## methylated amorphous SiO2 (a model of SiOCH), with 2.8 Si-CH3 and 1.4 OH per nm², reaction toluidine → C7H8N* + H* (by N-H scission, opening one of the surface's Si-O bonds; toluidine = p-toluidine), 1.45 nm² cell, gas at 10 Pa
transition-state theory on HSE06-D3(BJ)//r2SCAN+rVV10 results
remark: r2SCAN+rVV10 missed its lab check on sticking probabilities; one patch of a glass that a learned potential made; the slab may have a lower form; with estimated vibrations
decadic logarithm of the rate coefficient in s⁻¹ for reaction out of the adsorbed state at 250 °C: -5.4

## cubic diamond (carbon), interstitial iron atom, [defect] = 1×10²⁰ cm⁻³, q = -2, ignoring scattering from mobile carriers
r2SCAN + T-matrix and Boltzmann transport results
remark: this method missed its lab check on dopants that give free carriers
lattice thermal conductivity at 300 K with a boundary scattering length of 20 nm: 52.1 W m⁻¹ K⁻¹
lattice thermal conductivity at 300 K with a boundary scattering length of 100 nm: 111 W m⁻¹ K⁻¹
lattice thermal conductivity at 300 K with a boundary scattering length of 1000 nm: 183 W m⁻¹ K⁻¹